compound & space group & theory & result \\
\hline
K5ThP3 & C2/m & hybrid DFT (HSE06) & calculated band gap 1.8 eV \\
tetragonal SrMg2Pt2 & I4/mmm, tetragonal & DFT (r2SCAN) & volume-normalized absorption cross-section of a small spherical particle in water, averaged over λ = 700–1350 nm 8.0 μm² per μm³; volume-normalized absorption cross-section of a small spherical particle in water, averaged over λ = 400–700 nm 19.8 μm² per μm³ \\
In4Se5 & P3m1 & HSE06+D3 & volume per atom 26 Å^3/atom \\
Na2MgSnTe4 & Pmn21 & r2SCAN+rVV10 & volume per atom 37 Å^3/atom \\